an O vacancy near the interface of amorphous Al2O3 on amorphous InGaZn4O7, 5.2 Å into the amorphous Al2O3 from interface 1; TASK (remark: one site in one model; one charge is only metastable; a nearby site is lower; a lower state of another sort isn't counted; includes a wider rearrangement of the stack; a lower structure may be missing; the same calculation in HSE06 missed its lab check); thermodynamic transition level ε(+2/0) relative to the valence band maximum of amorphous InGaZn4O7 3.15 eV